Computed values

compound, system, method, remark, effective energy of formation at 300 °C with respect to the bulk stoichiometric crystal [eV]
the Ni vacancy on Ni/Si-terminated δ-Ni2Si(011), "ideal cut, lowest-energy termination", PBEsol, not checked against measurements; may depend on the cell's size; may not be converged with the cell's size; this ideal face wouldn't be stable in equilibrium, 0.04